Simulation summary

chd adsorbed on Ir(111) precovered with 6.8 Cl per nm², 1.03 nm² cell, chd: 1,3-cyclohexadiene | r2SCAN+rVV10//rev-vdW-DF2 (remark: the same calculation in rev-vdW-DF2 missed its lab check on clean surfaces) | ΔE_ads (negative for stable adsorption): -1.63 eV | change in E_ads with respect to the pristine surface (positive = less strongly bound): 1.33 eV